Computed values

compound; space group; theory; width of the photon-energy range with indefinite permittivity [eV]; CIELAB chroma; CIELAB lightness; a* (+ red, − green); b* value; minimum ħω_p over polarizations [eV]
B-phase vanadium(IV) oxide; -; r2SCAN; 0.08; 13; 46; 12; -5; 0.66
LiSc3O3; Pm-3m, cubic; r2SCAN; 0.00; 5; 64; 2; -5; 3.15
NbMo2Al; P4_122, tetragonal; r2SCAN; 0.00; 2; 79; 1; -1; 2.22
Na2PdSn; F-43m, cubic; r²SCAN+rVV10; 0.00; 45; 74; 22; 39; 5.99
Y3GeSi5; P-62m, hexagonal; r2SCAN; 0.00; 4; 87; 0.00; 4; 4.98
Sc4AlO3; P6_3/mmc, hexagonal; r2SCAN; 0.00; 13; 84; -1; 13; 2.72
In3Se4; R-3m, rhombohedral; r²SCAN+rVV10; 0.81; 8; 60; -3; -8; 1.20
La4GeI5; C2/m, monoclinic; r²SCAN+rVV10; 0.40; 2; 50; -2; -1; 0.83